Compound  Symmetry  Functional  Remark  Energy of mixing from TiSe and ZrSe in the Pnma structure [meV/atom]
ordered Zr0.75Ti0.25Se  Fdd2, no. 43  PET-MAD-S 1.6 (machine-learned potential)  doubtful: the cells may differ in a second way, such as a distortion that only some of them made, so their differences needn't come from the stated change  33.13